Calculated properties

| Crystal | Symmetry | Method | Result |
|---|---|---|---|
| Li2AgAsS4 | I-42m | DFT-r2SCAN | electron DOS effective mass 1.2 m0; N_c at 300 K 3.5e+19 cm^-3; spacing of the two lowest CBs 1.52 eV; hole effective mass m_h* 1.5 m0; effective hole mass for density of states calculations 3.9 m0; N_v at 300 K 1.9e+20 cm^-3 |
| Cs3Pm2AcTe6 (cesium promethium actinium telluride) | C2/m | r2SCAN+rVV10 | electron DOS effective mass 1.2 m0; N_c at 300 K 3.2e+19 cm^-3; spacing of the two lowest CBs 0.27 eV; hole effective mass m_h* 0.68 m0; effective hole mass for density of states calculations 1.2 m0; N_v at 300 K 3.4e+19 cm^-3 |
| ferroelectric sodium nitrite | - | DFT-r2SCAN | electron DOS effective mass 5.1 m0; N_c at 300 K 2.9e+20 cm^-3; hole effective mass m_h* 11 m0; effective hole mass for density of states calculations 29 m0; N_v at 300 K 3.9e+21 cm^-3; VB1–VB2 splitting 0.83 eV |
| SrTcCl6 | R-3 | r2SCAN+rVV10 | electron DOS effective mass 6.0 m0; N_c at 300 K 3.7e+20 cm^-3; energy of the next same-spin conduction band above the lowest conduction band 0.01 eV; hole effective mass m_h* 5.1 m0; effective hole mass for density of states calculations 5.1 m0; N_v at 300 K 2.9e+20 cm^-3 |
| Rb2TcI4Br2 | I4/mmm | r2SCAN+rVV10 | electron DOS effective mass 3.8 m0; N_c at 300 K 1.9e+20 cm^-3; energy of the next same-spin conduction band above the lowest conduction band 0.00 eV; hole effective mass m_h* 0.82 m0; effective hole mass for density of states calculations 1.6 m0; N_v at 300 K 5.1e+19 cm^-3 |
| SrLa2Fe2O7 (strontium lanthanum iron oxide) | I4mm | r2SCAN+U | electron DOS effective mass 19 m0; N_c at 300 K 2.1e+21 cm^-3; energy of the next same-spin conduction band above the lowest conduction band 0.00 eV; hole effective mass m_h* 0.93 m0; effective hole mass for density of states calculations 4.0 m0; N_v at 300 K 2e+20 cm^-3 |
| MgHg3Te4 (magnesium mercury telluride) | Pmn21 | r2SCAN+rVV10 | electron DOS effective mass 0.052 m0; N_c at 300 K 2.9e+17 cm^-3; spacing of the two lowest CBs 0.75 eV; hole effective mass m_h* 0.82 m0; effective hole mass for density of states calculations 1.1 m0; N_v at 300 K 2.9e+19 cm^-3 |
| hexagonal zinc metatitanate | - | DFT-r2SCAN | electron DOS effective mass 14 m0; N_c at 300 K 1.4e+21 cm^-3; spacing of the two lowest CBs 0.06 eV; hole effective mass m_h* 1.8 m0; effective hole mass for density of states calculations 6.3 m0; N_v at 300 K 4e+20 cm^-3 |
| LiBi2TaS6 (lithium bismuth tantalum sulfide) | R3 | DFT-r2SCAN | electron DOS effective mass 2.5 m0; N_c at 300 K 1e+20 cm^-3; spacing of the two lowest CBs 0.18 eV; hole effective mass m_h* 0.85 m0; effective hole mass for density of states calculations 2.9 m0; N_v at 300 K 1.2e+20 cm^-3 |
| CsH4F5 | I41/a | DFT-r2SCAN | electron DOS effective mass 0.60 m0; N_c at 300 K 1.2e+19 cm^-3; spacing of the two lowest CBs 1.77 eV; hole effective mass m_h* 37 m0; effective hole mass for density of states calculations 37 m0; N_v at 300 K 5.7e+21 cm^-3 |
| KCe2Br6 (potassium cerium bromide) | C2/m | r2SCAN+U | electron DOS effective mass 6.8 m0; N_c at 300 K 4.5e+20 cm^-3; energy of the next same-spin conduction band above the lowest conduction band 0.30 eV; separation between the spin-up and spin-down conduction band minima 0.59 eV; effective hole mass for density of states calculations 15 m0; N_v at 300 K 1.4e+21 cm^-3 |
| C5H6N3Br | P-1 | r2SCAN+rVV10 | electron DOS effective mass 3.9 m0; N_c at 300 K 2e+20 cm^-3; spacing of the two lowest CBs 0.07 eV; hole effective mass m_h* 9.9 m0; effective hole mass for density of states calculations 9.5 m0; N_v at 300 K 7.4e+20 cm^-3 |
| CsNa2GdBr6 | R3 | r2SCAN+rVV10 | electron DOS effective mass 30 m0; N_c at 300 K 4.2e+21 cm^-3; energy of the next same-spin conduction band above the lowest conduction band 0.03 eV; separation between the spin-up and spin-down conduction band minima 1.18 eV; hole effective mass m_h* 3.4 m0; effective hole mass for density of states calculations 12 m0 |
| CuH3IO6·H2O | P212121 | r2SCAN+rVV10 | electron DOS effective mass 10 m0; N_c at 300 K 8.1e+20 cm^-3; energy of the next same-spin conduction band above the lowest conduction band 0.00 eV; hole effective mass m_h* 36 m0; effective hole mass for density of states calculations 17 m0; N_v at 300 K 1.8e+21 cm^-3 |
| LaFe2PaO8 (lanthanum iron protactinium oxide) | I-4m2 | r2SCAN+U | electron DOS effective mass 9.2 m0; N_c at 300 K 7e+20 cm^-3; energy of the next same-spin conduction band above the lowest conduction band 0.07 eV; hole effective mass m_h* 1.5 m0; effective hole mass for density of states calculations 2.1 m0; N_v at 300 K 7.8e+19 cm^-3 |
| Cs2Ac2Ti3O10 (cesium actinium titanium oxide) | I4/mmm | DFT-r2SCAN | electron DOS effective mass 1.2 m0; N_c at 300 K 3.1e+19 cm^-3; spacing of the two lowest CBs 0.56 eV; hole effective mass m_h* 3.2 m0; effective hole mass for density of states calculations 7.0 m0; N_v at 300 K 4.6e+20 cm^-3 |